DFT results

RbNa2AuO2 (Pnnm), Ca substituting for Na, 1 in 16 / DD-RSH-CAM (remark: doubtful) / net spin moment of the cell 1 μB